DFT results

Compound & Space group & System & Functional & Remark & Result \\
\hline
Cs$_2$BiSbS$_4$ & P3m1, trigonal & 3:3 superlattice & DFT (PBEsol) & - & enthalpy of formation -0.75 eV/atom \\
Nb$_6$TlIn & Pm-3, cubic & 1:1 superlattice & SevenNet-0 (machine-learned potential) & - & bulk modulus B$_0$ 156 GPa \\
HfPtCo$_2$Ni$_2$ & P-4m2, tetragonal & 2:2 superlattice & SevenNet-0 (machine-learned potential) & - & bulk modulus B$_0$ 190 GPa \\
Mg$_2$YSiGe & Cmmm, orthorhombic & 1:1 superlattice & DFT (PBEsol) & - & enthalpy of formation -0.44 eV/atom \\
La$_2$VWN$_4$ & Pmmm, orthorhombic & 3:3 superlattice & DFT (r2SCAN) & - & enthalpy of formation -1.27 eV/atom \\
MgNbCo$_2$ & Fm-3m, cubic & - & hybrid DFT (HSE06) & doubtful & enthalpy of formation -0.11 eV/atom \\
BaSrCaMg & Pm, monoclinic & 2:2 superlattice & DFT (PBEsol) & - & Θ$_D$ (elastic) 134.8 K \\
MoNi$_3$Cu$_2$Pd$_2$ & Pmm2, orthorhombic & 1:1 superlattice & MS1 & - & electronic DOS in a window of about ±0.4 eV centered on the Fermi energy 1.011 states/eV per atom \\
HfZrCSe & P-6m2, hexagonal & - & DFT (LDA) & - & electronic DOS in a window of about ±0.4 eV centered on the Fermi energy 0.225 states/eV per atom \\
IrPtAl$_2$ & Fm-3m, cubic & 1:1 superlattice & hybrid DFT (HSE06) & - & electronic DOS in a window of about ±0.4 eV centered on the Fermi energy 0.445 states/eV per atom \\
Hf$_2$Ti$_2$Fe$_3$Ir & P4mm, tetragonal & 2:2 superlattice & DFT (LDA) & doubtful & enthalpy of formation -0.55 eV/atom \\
Mn$_2$CoSn & F-43m, cubic & - & MACE-MPA-0 (machine-learned potential) & - & volume 13.8 A^3/atom \\
ScTiCuAl$_3$ & P3m1, trigonal & 1:1 superlattice & OFR2 & - & enthalpy of formation -0.39 eV/atom \\
Eu$_2$HFCl$_2$ & P2$_1$/m, monoclinic & 2:2 superlattice & HSEsol & - & magnetization M 2.33 μ_B/atom \\
Ag$_2$ZnCdInGa & Pm, monoclinic & 2:2 superlattice & DFT (r2SCAN) & doubtful: the cells may differ in a second way, such as a distortion that only some of them made, so their differences needn't come from the stated change & electronic DOS in a window of about ±0.4 eV centered on the Fermi energy 0.244 states/eV per atom \\
B2 NdHg & - & - & DFT (LDA) & - & electronic DOS in a window of about ±0.4 eV centered on the Fermi energy 2.498 states/eV per atom; spin polarization near the Fermi level 75.50 %; maximum local spin moment 3.816 μB \\